Simulation summary

otherwise H-terminated Si(110), band of the Ge-H stretch of GeH3 bonded to Si (one mode per cell) at the reacting site after the step GeH4(g) → GeH3* + H* (at two bonded surface atoms (bare Si and bare Si)), 1.3 nm² per periodic cell by r²SCAN+rVV10 (remark: not checked against measurements; this method's intensities are noisy on Si and Ge, and weak ones by twofold or more; the product may have lower forms) => absolute IR intensity A per cell (E-field perpendicular to the surface) 0.0 km/mol